Computed values

MgInAlO₄ (space group No. 160), +3% uniaxial strain along [0001] by DFT-r2SCAN => strain energy per atom 6.256 meV per atom, uniaxial normal stress (compression negative) 6.206 GPa
AuSiAs (space group No. 160), +3% uniaxial strain along [11-20], other dimensions held by r2SCAN+SOC => strain energy per atom 6.607 meV per atom, uniaxial normal stress (compression negative) 3.030 GPa